Calculated properties

Task: estimate the DFT (r2SCAN) result for antiperovskite Sr3SnO (No. 221).
Answer: formation energy -1.70 eV per atom